## tetragonal ordered Zn₀.₂Hg₀.₈Se (I4̄m2)
PBEsol results
remark: without LO-TO splitting
highest zone-center phonon: 196 cm⁻¹

## rhombohedral CoRuVSi₃ (R3m), -2% (0001) biaxial strain
SevenNet-0 (machine-learned potential) results
energy relative to the unstrained cell: 1.894 meV/atom
mean in-plane stress, positive in tension: -1.066 GPa

## tetragonal Ru₂VZr (P4/mmm)
r2SCAN results
density of states within about 0.2 eV of the Fermi level: 0.917 states/eV per atom
mean Fermi velocity: 3.403 10⁵ m/s
spin polarisation near the Fermi level: 72.90 %
largest spin moment on one atom: 1.319 μB

## trigonal In₂CuAgNi₂ (P3m1), -2% (112̄0) biaxial strain
r2SCAN+rVV10 results
volume: 15 Å³ per atom

## monoclinic ordered In₀.₅Ga₀.₅Sb (Cm)
r2SCAN results
lowest optical phonon at the zone centre (negative if imaginary): 32.12 cm⁻¹

## KRbHgTe (F-43m)
B3LYP results
onset of strong absorption (10 per μm): 3.006 eV
reflectance at 589 nm: 20.35 %
refractive index at 589 nm: 2.644
extinction coefficient at 589 nm: 0.000
refractive index at 193 nm: 2.226
extinction coefficient at 193 nm: 0.846

## tetragonal Mg₄RbP₂As (P4/mmm)
r2SCAN results
computed band gap: 1.5 eV

## tetragonal TaZrScO₆ (P4₂nm), +1.2% (001) biaxial strain
MACE-MPA-0+D3(BJ) (machine-learned potential) results
energy relative to the unstrained cell: 3.744 meV/atom
mean in-plane stress, positive in tension: 3.980 GPa